We ran HSE06 on In-site Ga paired with In-site Mo in cubic indium oxide (charge +2, spin 1/2, on the In site with 6 O at a mean 2.19 Å and the In site with 6 O at a mean 2.19 Å, about C1 symmetry, nucleus: Mo with 6 O at 1.82 to 2.21 Å, part of the defect and with the most spin) (remark: transition-metal guests' couplings missed their lab check; the orbital term is left out, and may be large) and found that its a$_{iso}$ for molybdenum-95 is 94.8 MHz and its anisotropic ⁹⁵Mo hyperfine constant b (A∥ = a + 2b) is 35.1 MHz.